r²SCAN predicts that a SrZnGa2(110) slab (Cmcm, orthorhombic) (8.5 Å film) has a surface energy γ of 0.75 J/m2. PBEsol+D3 gives an ordered Rb0.5Li0.5Br(100) slab (Immm, orthorhombic) (6.4 Å film) (remark: doubtful: it includes the strain energy of another functional's geometry) a surface energy γ of 0.35 J/m2. r²SCAN predicts that a RuB(110) slab (I41md, tetragonal) (5.0 Å film) has a surface energy γ of 3.25 J/m2. LDA gives a NbMo2(001) slab (I4/mmm, tetragonal) (4.8 Å film) (remark: doubtful: it includes the strain energy of another functional's geometry) a surface energy γ of 3.96 J/m2.